Q: What does GGA-PBEsol give for Mo substituting for Nb in Hf2Nb2VC5 in R-3m (1 in 8) (remark: doubtful: the cells may differ in a second way, such as a distortion that only some of them made, so their differences needn't come from the stated change)?
A: The density of states within about 0.4 eV of the Fermi level is 0.308 states/eV per atom.

Task: estimate the GGA-PBEsol result for the (110) surface of Zr5Fe4Rh in P4/mmm (6.7 Å film).
Answer: work function 4.14 eV